Calculated properties

According to r²SCAN+rVV10, Zr2VNi3 (R-3m) (remark: doubtful: it includes the strain energy of another functional's geometry) has an E_form of -0.3 eV/atom.